Calculated properties

formula & symmetry & system & method & remark & result \\
\hline
4H-carborundum & - & Ta$_\text{i}$, net spin 1 μB at charge +4 and 0 μB at charge +3 & DD-r2SCAN + one-dimensional multiphonon theory with HSE06 coupling & the same atoms are lower as another defect; an unsure charge correction; the repulsion is overstated; depends on where the coupling is taken; such values missed their lab check badly, and real capture can be far faster & hole capture cross section by direct multiphonon emission at 300 K for the defect in charge state +3 9.2e-22 cm² \\
monoclinic hafnium(IV) oxide & P2$_1$/c, No. 14 & Se$_\text{O}$, on the O site with 4 Hf neighbours at a mean 2.20 Å, net spin 0 μB at charge +6 and 1 μB at charge +5, in a metastable form at charge +6 & r2SCAN + one-dimensional multiphonon theory with HSE06 coupling & it has rearranged away from the named sites; one charge is never the lowest (negative U); an unsure charge correction; one vibration describes it poorly; one charge would lose its carrier to a band; from an extrapolated curve; other routes probably dominate; such values missed their lab check badly, and real capture can be far faster & σ$_n$ (direct multiphonon, 300 K, q = +6) 5.5e-19 cm² \\